Computed values

When tetragonal Y2AgAl8 (P4/mmm, #123) is calculated with DFT (r2SCAN) (remark: metallic, and in good metals electrons carry most of the heat), the Pugh's ratio B/G is 1.52, the longitudinal acoustic velocity is 6.14 km s⁻¹, the transverse acoustic velocity is 3.63 km s⁻¹, the average sound speed v_avg is 4.02 km s⁻¹, the Debye temp. is 449 K and the minimum lattice thermal conductivity κ_min is 1.0 W/m-K.
We ran DFT (r2SCAN) on trigonal MgIrF6 (P312, #149) and found that its Pugh's ratio B/G is 2.01, its longitudinal acoustic velocity is 4.50 km s⁻¹, its transverse acoustic velocity is 2.46 km s⁻¹, its average sound speed v_avg is 2.75 km s⁻¹, its Debye temp. is 359 K and its minimum lattice thermal conductivity κ_min is 1.0 W/m-K.
When tetragonal Sr3Te2S (I4/mmm, #139) is calculated with r2SCAN+rVV10, the Pugh's ratio B/G is 1.54, the longitudinal acoustic velocity is 4.08 km s⁻¹, the transverse acoustic velocity is 2.41 km s⁻¹, the average sound speed v_avg is 2.67 km s⁻¹, the Debye temp. is 245 K and the minimum lattice thermal conductivity κ_min is 0.47 W/m-K.
When orthorhombic Gd2SnS5 (Pbam, #55) is calculated with DFT (r2SCAN), the Pugh's ratio B/G is 1.78, the longitudinal acoustic velocity is 4.97 km s⁻¹, the transverse acoustic velocity is 2.82 km s⁻¹, the average sound speed v_avg is 3.13 km s⁻¹, the Debye temp. is 337 K and the minimum lattice thermal conductivity κ_min is 0.77 W/m-K.
We ran r2SCAN+U on olivine LiFeAsO4 and found that its Pugh's ratio B/G is 2.03, its longitudinal acoustic velocity is 5.90 km s⁻¹, its transverse acoustic velocity is 3.21 km s⁻¹, its average sound speed v_avg is 3.59 km s⁻¹, its Debye temp. is 477 K and its minimum lattice thermal conductivity κ_min is 1.4 W/m-K.
When C13H28N2O13 (P1) is calculated with r2SCAN+rVV10, the Pugh's ratio B/G is 3.62, the longitudinal acoustic velocity is 4.33 km s⁻¹, the transverse acoustic velocity is 1.95 km s⁻¹, the average sound speed v_avg is 2.20 km s⁻¹, the Debye temp. is 330 K and the minimum lattice thermal conductivity κ_min is 1.2 W/m-K.
When rhombohedral SrMg2AgAu4 (R-3m, #166) is calculated with DFT (r2SCAN) (remark: metallic, and in good metals electrons carry most of the heat), the Pugh's ratio B/G is 3.46, the longitudinal acoustic velocity is 2.94 km s⁻¹, the transverse acoustic velocity is 1.34 km s⁻¹, the average sound speed v_avg is 1.51 km s⁻¹, the Debye temp. is 162 K and the minimum lattice thermal conductivity κ_min is 0.41 W/m-K.
We ran r2SCAN+rVV10 on orthorhombic MnSbSe3 (Pnma, #62) (remark: metallic, and in good metals electrons carry most of the heat) and found that its Pugh's ratio B/G is 2.25, its longitudinal acoustic velocity is 3.29 km s⁻¹, its transverse acoustic velocity is 1.74 km s⁻¹, its average sound speed v_avg is 1.94 km s⁻¹, its Debye temp. is 201 K and its minimum lattice thermal conductivity κ_min is 0.45 W/m-K.